compound; symmetry; system; method; remark; result
an adlayer of CN on Ni/Si-terminated NiSi(111); -; 1.16 nm² cell; rev-vdW-DF2; -; "φ (coverage 0.9 nm⁻²) 4.94 eV; layer-averaged Bader charge of the adsorbates at a surface density of 0.9 nm⁻² -2.00 e; φ (coverage 3.5 nm⁻²) 6.18 eV; layer-averaged Bader charge of the adsorbates at a surface density of 3.5 nm⁻² -1.42 e; φ (coverage 5.2 nm⁻²) 6.66 eV; layer-averaged Bader charge of the adsorbates at a surface density of 5.2 nm⁻² -1.44 e"
isolated system of one neutral niobium atom and one neutral cadmium atom; -; lowest electronic state found, interaction energy divided by the bare nuclear Coulomb repulsion; scalar-relativistic r²SCAN; not checked against measurements; "screening function at an interatomic distance of 0.7 Å 0.0240; screening function at an interatomic distance of 0.8 Å 0.0161; screening function at an interatomic distance of 0.9 Å 0.0110; screening function at an interatomic distance of 1 Å 0.00764; screening function at an interatomic distance of 1.1 Å 0.00544; screening function at an interatomic distance of 1.2 Å 0.00393"
gaseous BiPh; -; name: phenylbismuth; CCSD(T)//ωB97X-D3(BJ); not checked against measurements; "vertical IE 7.29 eV; adiabatic ionization potential 7.30 eV; EA_vert 1.21 eV; adiabatic electron affinity (AEA) 1.33 eV; negative-ion vertical detachment energy 1.28 eV"
gas-phase dissociation MeNH2⁺ → CH3 + NH2⁺; -; parent molecule: methylamine; ωB97M-V//ωB97X-D3(BJ); not checked against measurements; 0 K dissociation energy 5.78 eV
single N-for-O substitution in amorphous-phase InGaZnO4; -; oxygen position formerly bound to one gallium (1.92 Å) and three zinc atoms (1.94, 1.99, 2.06 Å); HISS; "a learned potential made the glass; not checked against measurements, and a related check on crystals missed; a single hole may be bound too weakly; one site in one model"; U_eff -0.47 eV
zinc film strained to the in-plane lattice constant of bare TiN(100); -; -; r²SCAN+rVV10; -; lattice mismatch strain of the film against bcc (100) at the same volume per atom (positive if the film is stretched) -2.2 %
Sc on the Al site at the Σ11 (113)[1-10] symmetric tilt grain boundary in L1_2 Al3Sc; -; antisite on the Al sublattice, 2.6 Å from the boundary plane, areal density 1/1.11 nm⁻²; DFT (r2SCAN); not checked against measurements; energy of the segregated solute minus that of the solute on a substitutional site in bulk Al3Sc -0.39 eV
AlNi; Pm-3m; crystal surface cut parallel to the (2 -1 1) plane, unreconstructed, vicinal to Al-ended (100), third lowest-energy edge termination in PBEsol at midway chemical potentials, whose least coordinated atom is Al with 4 neighbours, with 1 more Al atom per period than the crystal and its terraces would have; LDA on rescaled PBEsol geometries; not checked against measurements; γ_surf (chemical potentials midway between the pure elements' limits) 2.95 J/m²
bare RuAl (110) substrate; -; Zn atom (bonded to 2 C, and to 2 Ru of the surface) of intact adsorbed ZnMe2, adsorption density 1.00 nm⁻²; r²SCAN ΔSCF on r²SCAN+rVV10 geometries; "not checked against measurements; at best metastable, as a reacted form is lower"; "core-level Zn 2p3/2 binding-energy shift (relative to Zn bonded to 2 C in gaseous ZnMe2, after adding the adsorbate-free surface's work function) -2.71 eV; initial-state part of the Zn 2p3/2 shift (relative to Zn bonded to 2 C in gaseous ZnMe2, after adding the adsorbate-free surface's work function) 0.62 eV; final-state (screening) part of the Zn 2p3/2 shift (relative to Zn bonded to 2 C in gaseous ZnMe2, after adding the adsorbate-free surface's work function) -3.33 eV"
gas-phase reaction MoOCl4 + Si(OCH3)(OSiH3)3 → MoO(OSi(OSiH3)3)Cl3 + CH3Cl; -; "second reactant: a molecular model of a methoxy group; surface modeled: silica"; transition-state theory with Eckart tunneling on ωB97M-V//ωB97X-D3(BJ); not checked against measurements; "common logarithm of the high-pressure limiting rate coefficient in cm³ molecule⁻¹ s⁻¹ at 100 °C -42.3; common logarithm of the high-pressure limiting rate coefficient in cm³ molecule⁻¹ s⁻¹ at 200 °C -36.9; common logarithm of the high-pressure limiting rate coefficient in cm³ molecule⁻¹ s⁻¹ at 300 °C -33.2; common logarithm of the high-pressure limiting rate coefficient in cm³ molecule⁻¹ s⁻¹ at 400 °C -30.6"
SiBr3CH3 on Si-terminated Mo3Si(110); -; -; rev-vdW-DF2; an adsorbed state has a lower form, perhaps behind a barrier; "ΔZPVE on adsorption 0.01 eV; net Bader charge of the adsorbate 0.00 e; adsorption-induced work function shift Δφ for a surface area of 1.35 nm² per adsorbate -0.58 eV; highest-frequency harmonic mode of the adsorbate 3034 1/cm"
Ag; Fm-3m; freestanding 3.05-nm-thick (110)-oriented thin film, [1-10] transport, 21 ML slab, 300 K; PBEsol + non-self-consistent spin-orbit coupling on rescaled r²SCAN geometries; not checked against measurements; "ballistic conductance per unit width 36.0 G₀/nm; Sharvin conductance per unit area 0.928 ×10¹⁵ S/m²; ballistic conductance per unit area relative to bulk 1.00; ratio of electrical conductivity to that of the bulk for a common constant relaxation time 0.967"
Si adatom on Ni/Si-terminated fluorite NiSi2(110); -; non-reconstructed surface; PBEsol + transition-state theory with r²SCAN vibrations; "the same calculation in r2SCAN missed its lab check on pure metals' adatoms; this ideal face wouldn't be stable in equilibrium"; log10 of the single-defect diffusivity in the [-110] direction in cm² s⁻¹ at 300 °C -7.5
B in place of Al at the 180° domain wall on (21-30) in wurtzite AlN; -; an IDB* with a kink every 2½ cells, whose step moves those kinks, charge 0, one defect per 123 Å² of wall; r²SCAN on r²SCAN+rVV10 geometries; not checked against measurements; "Ea for the wall step through the defect, easier direction 1.245 eV; energy barrier for the domain wall to step through the defect in the harder direction 1.245 eV; ΔE_barrier for the DW to pass the defect, overall, easier direction 1.742 eV; overall migration barrier of the domain wall past the defect in the harder direction 1.743 eV; Eb of the pristine domain wall (same wall area) 1.519 eV"
wurtzite GaN alloyed with Y at 8.33% of the cation sites; -; (0001) layer biaxially strained by -2%, one Ga44Y4N48 quasirandom cell, no configurational averaging; DFT-PBEsol; not checked against measurements; "lattice constant a 3.171 Å; cell parameter c 5.289 Å"
Al; Fm-3m; B–vacancy complex, B coordinated by 5 Al; DFT (r2SCAN); -; "QTAIM atomic charge q(B) -3.13 e; V_Bader(B) 23.4 Å³"
Si-terminated TiSi(210) (lattice constants b < c < a) with adsorbed CH2NH; -; -; RPBE//rev-vdW-DF2; the same calculation in rev-vdW-DF2 missed its lab check; "adsorbate binding energy (negative = attractive) -0.77 eV; formation energy (gas-phase references: CH4, NH3, H2) 1.69 eV"
theta-Al2Cu; I4/mcm; aluminum-site cadmium; RPBE; not checked against measurements; "minimum principal component of the elastic dipole tensor (positive = expansive) 3.1 eV; second-largest principal component of the elastic dipole tensor (positive if the defect expands the lattice) 3.8 eV; highest principal component of the elastic dipole tensor, P_max (positive for expansion of the host) 5.2 eV"
[Zr(C3H2O4)2(H2O)4] in aqueous solution; -; "square antiprismatic, singlet, ligand bound by 4 carboxyl O; ligand, in any protonation state: malonate"; B3LYP-D4/C-PCM with no outer waters; -; "shortest distance from Zr to a coordinated carboxyl O atom 2.105 Å; longest Zr–O(carboxyl) bond length 2.137 Å; shortest Zr–O(water) distance 2.304 Å; greatest zirconium–oxygen bond length to an aqua ligand 2.359 Å"
rutile TiO2/SnO2 (110) superlattice; -; period of 1 + 3 cation planes, relaxed to zero stress, space group Pm, axes a ≤ b referred to the ideal rutile cell; r²SCAN+rVV10; "not checked against measurements; undoped rutile TiO2 comes out much too soft"; "average polar shift of Ti in the a direction 0.135 Å; b component of the average Ti polar displacement 0.135 Å; average Ti polar off-centering along c 0.060 Å; formal-charge ionic polarization 9.4 μC cm⁻²"
Ni at the (10-11)[1-210] symmetric tilt grain boundary in hcp Ru; -; one solute atom per 0.66 nm²; DFT (r2SCAN); only its sign was checked against measurements; "Rice-Wang ΔW_sep per solute, most favorable free-surface site on either side of the fracture (< 0 embrittling) -0.17 eV; change in work of separation per unit area (solute at its most stable site on either fracture surface) -0.04 J/m²"
H atom transfer from adsorbed CH3C(CH2)CH3 to the Si-terminated TaSi2(10-12) surface, leaving CH3C(CH)CH3*; -; -; harmonic transition-state theory on optB88-vdW//rev-vdW-DF2; the same calculation in rev-vdW-DF2 missed its lab check on barriers; "log10 k_fwd (s⁻¹) at 200 °C 6.2; log10 k_fwd (s⁻¹) at 300 °C 7.4; log10 k_fwd (s⁻¹) at 400 °C 8.3; log10 of the reverse rate constant in s⁻¹ at 300 °C, per site at unit coverages 4.6; log10 of the reaction probability per gas-surface collision at 300 °C -3.0"
P-doped Pd(111) (one substitutional dopant, site 4.5 Å below the surface); -; -; rev-vdW-DF2; -; "z(P) − z(top atoms of clean surface) -4.12 Å; Δr(P) relative to the lattice site 0.59 Å; distance between P and the closest Pd atom 2.35 Å; atoms-in-molecules (AIM) charge of phosphorus 0.23 e; maximum host-atom displacement Δr_max 0.20 Å"
gas-phase ion-pair formation e⁻ + SnEt3Cl → SnEt2Cl⁻ + C2H5⁺ + e⁻; -; -; ωB97M-V//ωB97X-D3(BJ); not checked against measurements; thermodynamic energy threshold E_thr at 0 K 8.44 eV
zinc-blende BP; F-43m; Ga on B's site, neutral; r²SCAN + T-matrix; not checked against measurements; phonon-scattering resonance frequency f_res 4.7 THz
hydroxylated (-111) face of monoclinic-phase ZrO2 bearing 4.5 bridging OH groups per square nanometer; -; "C atom (in C6H18N3O3Zr; bonded to 3 H and N; one of 5 alike) of the adsorbed product of the step O-Zr(NMe2)3* + O3 → O-Zr(NMe2)2(NMeCH2-OOOH)* (earlier: Zr(NMe2)4 binds at O-H and loses NMe2 as HNMe2), adsorption density 0.75 nm⁻²"; HSE06 ΔSCF on r²SCAN+rVV10 geometries; "not checked against measurements; the product may have lower forms"; C 1s binding energy shift with respect to C bound to 3 H and one N in gas-phase TDMAZr -0.52 eV
otherwise H-covered 4H-SiC(11-20); -; "reaction Al(CH3)3(g) → Al(CH3)2* + CH3* (dissociative adsorption; Al(CH3)2 goes to the C atom and CH3 to the Si atom) at two bonded surface atoms (bare Si and bare C), surface supercell of 1.07 nm²"; RPBE//r²SCAN+rVV10; not checked against measurements; "precursor-state adsorption energy before reaction (negative = bound) 0.15 eV; product energy referenced to the separated reactants -1.84 eV"
elementary step SiBr2(CH3)2* + * → SiBr(CH3)2* + Br* on Mo(110); -; -; optB88-vdW//rev-vdW-DF2; not checked against measurements; reaction energy for separately adsorbed reactants and products -0.19 eV
[Pb(HO2)(OH)(H2O)2] in aqueous solution; -; "distorted seesaw, singlet, ligand bound by 1 O, protonated at O; ligand, in any protonation state: peroxide"; ωB97M-V/SMD//B3LYP-D4 with no outer waters; -; "IAO charge on Pb 1.23 e; IAO fragment charge of the HO2 ligand -0.77 e; sum of IAO atomic charges over the OH ligand -0.61 e; IAO charge per coordinated H2O (avg.) 0.08 e; intrinsic atomic orbital (IAO) charge of the most positive hydrogen 0.423 e"
transition state in the aqueous cleavage of the Si-O bond of Si(CH3)(OH)2-OSi(OH)3 (a cluster model of a low-k organosilicate) by water (helped by H3PO4); -; "3 further explicit waters, etchant at 1 mol/L, direct path with no adduct; at this point: Si-O forms, Si-O breaks and 2 H transfers"; B3LYP-D4/C-PCM; -; "Si-O bond distance (bond to the leaving group) 1.898 Å; unsigned wavenumber of the imaginary mode 558 1/cm; r(Si–O, forming) 1.949 Å; angle between the forming bond and the leaving-group bond 179 degrees"
oxygen vacancy (V_O) close to the interface between amorphous HfO2 and amorphous Al2O3; -; 5.0 Å into the amorphous Al2O3 from interface 1, total charge +1, reaction: H in the O vacancy → the vacancy + H on a nearby anion; HISS + transition-state theory with a kT/h prefactor; "one path at one site in one model; not checked against measurements"; "decadic logarithm of the forward rate constant in 1/s, corrected for zero-point energy, at 125 °C -26.8; decadic logarithm of the forward rate constant in 1/s, corrected for zero-point energy, at 400 °C -10.4"
EtI adsorbed on bare Cu(111); -; molecularly adsorbed at 1.14 per nm²; r²SCAN+rVV10; this method missed its lab check; electronic adsorption energy ΔE_ads, exothermic negative -0.86 eV